Computed values

Crystal & Symmetry & Functional & Longitudinal sound speed in the polycrystalline material [km s⁻¹] & Speed of sound (shear waves, polycrystal) [km s⁻¹] & Elastic Debye temperature θ$_D$ [K] \\
\hline
cubic BiCdNa & F$\bar{4}$3m, cubic & GGA-PBEsol & 2.795 & 1.488 & 160.5 \\
Ti5SiMo2Ru4 & I4/mmm & GGA-PBEsol & 6.464 & 3.378 & 464.9 \\
tetragonal TlAlK$_2$Te$_4$ & I$\bar{4}$2m, tetragonal & DFT-LDA & 2.792 & 1.592 & 167.2 \\
orthorhombic Ni$_4$Li$_2$As$_3$P & Amm2, orthorhombic & r²SCAN & 4.720 & 2.047 & 282.2 \\
cubic NiZnScY & F$\bar{4}$3m, cubic & SevenNet-l3i5 (machine-learned potential) & 4.301 & 1.900 & 239.0 \\
monoclinic ZrCu$_2$SeS$_2$ & Cm, monoclinic & GGA-PBEsol & 4.113 & 2.091 & 262.0 \\
Sr2PdPtAg2Ge4 & C222 & GGA-PBEsol & 3.960 & 1.997 & 245.2 \\
rhombohedral InAgTi$_3$Zr$_3$ & R3, rhombohedral & GGA-PBEsol & 5.190 & 2.816 & 351.0 \\
CsVS2 & C2/c & GGA-PBEsol & 3.035 & 1.622 & 175.9 \\
monoclinic Ga$_4$Al$_4$P$_3$As$_4$Sb & Pm, monoclinic & GFN1-xTB (tight binding) & 5.091 & 2.740 & 320.9 \\
half-Heusler sodium zinc antimonide & - & DFT-LDA & 4.075 & 2.384 & 281.3 \\
orthorhombic BiEu$_2$Sb$_2$ & Immm, orthorhombic & r²SCAN & 3.132 & 1.774 & 185.6 \\